Computed values

rearranged form of fluorinated rutile TiO2(110), with terminal F and bridging F, after adsorbing 0.9 HF per nm², removal of one surface atom as TiF4(g), 1.15 nm² cell by r2SCAN+rVV10 (remark: not checked against measurements; an upper bound; sensitive to the slab's thickness) => removal energy (at the easiest site found, with any ligands taken from the surface) 2.97 eV
HCHO* → CH₂* + O* on the Si-terminated NbSi₂(101̄2) surface by r2SCAN+rVV10//rev-vdW-DF2 (remark: the same calculation in rev-vdW-DF2 missed its lab check; the surface itself rearranges) => activation barrier from the adsorbed reactant 0.94 eV, energy of the transition state relative to the gas-phase reactant -1.17 eV
am-In₂O₃, O atom (bonded to 4 In; 3.86 Å from the defect) at an O vacancy holding two H (charge 0; as two H on metals; the missing O was bonded to 4 In; nearest metals In at 1.8 Å, In at 2.4 Å, In at 2.5 Å, In at 3.1 Å and In at 3.7 Å) by r2SCAN (remark: not checked against measurements; a learned potential made the glass; with the core hole its sign may differ) => initial-state O 1s binding-energy shift (relative to its element's mean in the defect-free film) -0.15 eV, initial-state O 1s binding-energy shift (relative to the same atom without the defect) -0.26 eV
alpha-quartz silica in P3₂21, F at an interstitial site neighboring a N-for-O substitution, charge -1, spin 1/2, about C1 symmetry, nucleus: Si with 3 O at 1.66 to 1.72 Å, 1 F at 1.72 Å and 1 N at 1.73 Å, 1.73 Å from the atom with the most spin by PBEsol on HSE06 geometries (remark: the isotropic part lacks core polarization) => isotropic ²⁹Si hyperfine coupling a 31.1 MHz, axial ²⁹Si hyperfine coupling b (A∥ = a + 2b) -0.99 MHz
clean α-Al₂O₃(0001), surface Al atom (bonded to 5 O; 1.6 Å below the adsorbate-free surface's top heavy atom) beside reacted WF6 (split into F4W (on Al and O) and 2 × F (on Al)), θ = 0.73 nm⁻² by r2SCAN+rVV10 (remark: other products may be lower) => shortest bond length Al-O 1.75 Å, longest bond length Al-O 2.12 Å
InGaZnO₄ quenched into the amorphous state at 3 K ps⁻¹, Ga atom (with a share of the trapped electrons; neighbours O at 1.84, 1.90 and 1.99 Å; nearest metal In at 2.53 Å; 2.38 Å from the defect) at interstitial H (charge -1; as a hydroxyl; nearest metals Ga at 2.4 Å, Ga at 2.4 Å, Zn at 2.5 Å, In at 3.1 Å and In at 3.2 Å) by r2SCAN (remark: not checked against measurements; a learned potential made the glass; metals trap two of the electrons, and in HSE06 such forms are almost never as stable as charge +1; includes a lasting rearrangement of the glass; without the cell's charged background, about 0.2 eV higher per unit of positive charge; with the core hole its sign may differ) => initial-state Ga 1s binding-energy shift (relative to its element's mean in the defect-free film) 0.19 eV, initial-state Ga 1s binding-energy shift (relative to the same atom without the defect) 0.38 eV
wurtzite-type Al₀.₆₇Sc₀.₃₃N(0001) capacitor with Al-terminated RuAl(001) electrodes at zero bias, 8 cation layers thick, ordered alloy with zigzag minority-cation chains, CsCl-type RuAl strained to match the film, abrupt interfaces, single domain by r2SCAN+rVV10 (remark: not checked against measurements) => lower principal strain of the electrode to fit the film (positive if tensile) -5.5 %, higher principal strain of the electrode to fit the film (positive if tensile) -1.3 %
pair of neutral He and B atoms in vacuum, lowest-energy state found, separate α and β spatial orbitals by scalar-relativistic r2SCAN => expectation value of S² (0.25 Å apart) 0.76, expectation value of S² (0.3 Å apart) 3.75, expectation value of S² (0.35 Å apart) 3.75, expectation value of S² (0.4 Å apart) 3.75, expectation value of S² (0.45 Å apart) 3.75, expectation value of S² (0.5 Å apart) 3.75
first transition state in the aqueous cleavage of the Si-O bond of Si(OSiH3)(OH)2-OSiH3 (a cluster model of SiO2) by HF2⁻ with NH4⁺, 3 further explicit waters, etchant at 1 mol/L, its parts already together, associative path; at this point: Si-F forms by ωB97M-V/SMD//B3LYP-D4 => Si-O Wiberg bond order (bond to the leaving group) 0.72, intrinsic atomic orbital charge on the central Si 1.91 e, intrinsic atomic orbital charge on the leaving O -1.01 e, Si-F Wiberg bond order (forming bond) 0.18
ZrO₂ in the polar orthorhombic Pca2_1 structure with Sc replacing 6.25% of the cations and O vacancies on 1.56% (compensating) and 1.56% (uncompensated) of the O sites, σ = 0, one Zr₃₀Sc₂O₆₂ SQS supercell, coherent polarization reversal with polar/spacer layer exchange by r2SCAN (remark: not checked against measurements) => switching barrier 34.3 meV per formula unit, energy of the reversed state relative to the start, with the dopants left in place 9.4 meV per formula unit, spontaneous polarization (half the charge switched along c) 51.3 μC/cm²
dissociative electron attachment to gas-phase Rh(SiH₃)(CO) producing Rh(CO)⁻ and SiH₃ by PBE0-D3(BJ)//ωB97X-D3(BJ) (remark: not checked against measurements) => thermochemical threshold energy at 0 K 1.64 eV
the bcc Mo(110) / 44.5 O atoms per nm² / bcc Mo(110) junction, listed from the bottom up, close-packed rows parallel by LDA + Landauer transport (remark: the same calculation in r2SCAN missed its lab check on sharp joins of pure metals; an idealized interface; its magnetic state is unsure; a lower structure may exist) => specific resistance 6.26 fΩ m², mean electron reflection probability 88.3 %, Landauer conductance per area 0.1411 ×10¹⁵ S/m²